Calculated properties

1. Ga₂Ti₃N (P4₁32, #213), P_N, 1 in 4: DFT-r2SCAN a 6.954 Å, mean distance between the dopant and its 6 nearest neighbours 2.357 Å, per-atom volume change ΔV/V_0 5.350 %